Simulation summary

compound & symmetry & system & functional & remark & result \\
\hline
OsNBr & P-6m2, No. 187 & - & DFT-LDA & - & ΔHf 0.65 eV per atom \\
CuZnMg & Imma, No. 74 & +2.4% uniaxial strain along [100] & DFT-LDA & doubtful & E_strained − E_unstrained 3.801 meV atom⁻¹; σ_uniaxial (tensile > 0) 3.745 GPa \\
ZrSe2 & Fm-3m, No. 225 & - & rVV10 & - & V/N 24.5 Å³/atom \\
YGdSi4 & I-4m2, No. 119 & +3.38% shear strain between [001] and [100] & r²SCAN+rVV10 & - & net magnetization 1.16 μB per atom \\